DD-PBE0 on HSE06 geometries run on wurtzite gallium nitride (P6₃mc), Nᵢ-Nᵢ associate, charge +1, spin 1/2, about C1 symmetry, nucleus: Ga with 4 N at 1.85 to 2.01 Å and 2 Ga at 2.72 to 2.73 Å, 1.85 Å from the atom with the most spin (remark: the sign means little, as η is near 1) finished: ⁶⁹Ga quadrupole coupling constant = 53.9 MHz